Computed values

Compound, Space group, System, Theory, Remark, Result
AuAlGeSe4, I-4, on the lattice of AuAlSiSe4, MACE-MPA-0 (machine-learned potential), -, shear modulus (Hill average) 14.85 GPa; Young's modulus (Hill average) 39.70 GPa; elastic constant C11 56.23 GPa; elastic constant C12 29.57 GPa; elastic constant C13 36.36 GPa; elastic constant C33 48.64 GPa
trigonal RuSn4, P3121, -, PET-OMat-S (machine-learned potential), -, shear modulus (Hill average) 30.62 GPa; Young's modulus (Hill average) 80.66 GPa; elastic constant C11 106.2 GPa; elastic constant C12 51.08 GPa; elastic constant C13 55.36 GPa; elastic constant C33 128.6 GPa
tetragonal Ti3Fe4In, P4/mmm, -, SevenNet-l3i5 (machine-learned potential), -, shear modulus (Hill average) 57.87 GPa; Young's modulus (Hill average) 157.8 GPa; elastic constant C11 294.8 GPa; elastic constant C12 143.9 GPa; elastic constant C13 143.2 GPa; elastic constant C33 277.3 GPa
cubic Sc2Pt6B, Fm-3m, -, MACE-MPA-0 (machine-learned potential), doubtful: the cell is unstable against strain in DFT, shear modulus (Hill average) 48.47 GPa; Young's modulus (Hill average) 134.9 GPa; elastic constant C11 293.5 GPa; elastic constant C12 164.2 GPa; elastic constant C44 39.93 GPa; Poisson's ratio (Hill average) 0.392
monoclinic Mg2SnBeSe4, C2/m, -, PET-OMat-S+D3(BJ) (machine-learned potential), -, shear modulus (Hill average) 28.88 GPa; Young's modulus (Hill average) 75.36 GPa; Poisson's ratio (Hill average) 0.305; longitudinal speed of sound in a polycrystal 4.515 km/s; transverse speed of sound in a polycrystal 2.393 km/s; elastic Debye temperature 292.1 K
tetragonal KZnBi, P4/nmm, -, PET-OMAD-S+D3(BJ) (machine-learned potential), -, shear modulus (Hill average) 13.10 GPa; Young's modulus (Hill average) 34.10 GPa; elastic constant C11 53.80 GPa; elastic constant C12 18.28 GPa; elastic constant C13 18.64 GPa; elastic constant C33 40.72 GPa
TiNb5Ir2, P-4m2, -, SevenNet-l3i5 (machine-learned potential), -, shear modulus (Hill average) 37.97 GPa; Young's modulus (Hill average) 107.6 GPa; elastic constant C11 276.3 GPa; elastic constant C12 185.7 GPa; elastic constant C13 193.3 GPa; elastic constant C33 257.2 GPa
orthorhombic CsRbAgBi, Ama2, -, GGA-PBEsol, -, shear modulus (Hill average) 5.66 GPa; Young's modulus (Hill average) 15.01 GPa; energy relative to the P21/m structure 5.55 meV/atom; Poisson's ratio (Hill average) 0.326; longitudinal speed of sound in a polycrystal 1.997 km/s